When the gas-phase dissociative electron attachment e⁻ + Me2O → CH2OMe⁻ (rearranged) + H (parent molecule: dimethyl ether) is calculated with PBE0-D3(BJ)//ωB97X-D3(BJ) (remark: not checked against measurements), the thermodynamic energy threshold E_thr at 0 K is 2.20 eV.

When GaF⁺ formation from gas-phase GaFBr (e⁻ + GaFBr → GaF⁺ + Br + 2e⁻) is calculated with B2GP-PLYP-D3(BJ)//ωB97X-D3(BJ) (remark: not checked against measurements), the thermodynamic energy threshold E_thr at 0 K is 11.87 eV.

When the gas-phase dissociative electron attachment e⁻ + In(OAc) → In + OAc⁻ is calculated with PBE0-D3(BJ)//ωB97X-D3(BJ) (remark: not checked against measurements), the thermodynamic energy threshold E_thr at 0 K is 1.15 eV.

We ran PBE0-D3(BJ)//ωB97X-D3(BJ) on the gas-phase dissociative electron attachment e⁻ + BH2Et → BHEt + H⁻ (remark: not checked against measurements) and found that its thermodynamic energy threshold E_thr at 0 K is 3.67 eV.

We ran CCSD(T)//ωB97X-D3(BJ) on the Br⁻ + COBr⁺ ion-pair channel of gas-phase COBr₂ under electron impact (remark: not checked against measurements) and found that its thermodynamic energy threshold E_thr at 0 K is 7.36 eV.

We ran r2SCAN-D4//ωB97X-D3(BJ) on the gas-phase dissociative ionization e⁻ + ZnEt(NHtBu) → Zn(NHtBu)⁺ + C2H5 + 2 e⁻ (remark: not checked against measurements) and found that its thermodynamic energy threshold E_thr at 0 K is 10.12 eV.

When the ionizing electron–B(SiH₃)₂ collision in the gas phase that yields the B(SiH₃) cation, a neutral SiH₃ fragment and 2 free electrons is calculated with B2GP-PLYP-D3(BJ)//ωB97X-D3(BJ) (remark: not checked against measurements), the thermodynamic energy threshold E_thr at 0 K is 11.44 eV.

We ran r2SCAN-D4//ωB97X-D3(BJ) on the gas-phase dissociative ionization e⁻ + GaBr3(NHMe2) → GaBr3⁺ + HNMe2 + 2 e⁻ (remark: not checked against measurements) and found that its thermodynamic energy threshold E_thr at 0 K is 11.73 eV.

When the gas-phase dissociative electron attachment e⁻ + PCl5 → PCl4 + Cl⁻ is calculated with r2SCAN-D4//ωB97X-D3(BJ) (remark: not checked against measurements), the thermodynamic energy threshold E_thr at 0 K is -1.36 eV.

We ran CCSD(T)//ωB97X-D3(BJ) on the gas-phase dissociative electron attachment e⁻ + PtMe3 → PtMe2 + CH3⁻ (remark: not checked against measurements) and found that its thermodynamic energy threshold E_thr at 0 K is 1.14 eV.

We ran ωB97M-V//ωB97X-D3(BJ) on ZnH⁺ formation from gas-phase ZnHF (e⁻ + ZnHF → ZnH⁺ + F + 2e⁻) (remark: not checked against measurements) and found that its thermodynamic energy threshold E_thr at 0 K is 13.30 eV.

We ran CCSD(T)//ωB97X-D3(BJ) on the electron-attachment-induced cleavage of vapor-phase NHBr into neutral NH and the atomic bromine anion (remark: not checked against measurements) and found that its thermodynamic energy threshold E_thr at 0 K is -1.17 eV.

When HCHO⁺ formation from gas-phase OCH₃ (e⁻ + OCH₃ → HCHO⁺ + H + 2e⁻) (parent molecule: methoxy radical) is calculated with r2SCAN-D4//ωB97X-D3(BJ) (remark: not checked against measurements), the thermodynamic energy threshold E_thr at 0 K is 11.71 eV.

When the gas-phase ion-pair formation e⁻ + MoCl3(PMe3) → MoCl2(PMe3)⁺ + Cl⁻ + e⁻ is calculated with B2GP-PLYP-D3(BJ)//ωB97X-D3(BJ) (remark: not checked against measurements; a ground state's spin is unsure), the thermodynamic energy threshold E_thr at 0 K is 6.93 eV.

When GaH₂(AsH₃)⁺ formation from gas-phase GaH₃(AsH₃) (e⁻ + GaH₃(AsH₃) → GaH₂(AsH₃)⁺ + H + 2e⁻) is calculated with CCSD(T)//ωB97X-D3(BJ) (remark: not checked against measurements), the thermodynamic energy threshold E_thr at 0 K is 9.41 eV.

When the gas-phase EI fragmentation pathway SeH(CF₃) + e⁻ → Se(CF₃) + H⁺ + 2e⁻ is calculated with PBE0-D3(BJ)//ωB97X-D3(BJ) (remark: not checked against measurements), the thermodynamic energy threshold E_thr at 0 K is 16.86 eV.